Within DFT-LDA, K$_{6}$O$_{2}$Te (space group P$\bar{3}$1m, no. 162) (remark: doubtful) is found to have a directional harmonic mean hole mass ⟨1/m$_{h}$*⟩⁻¹ of 8.843 m0.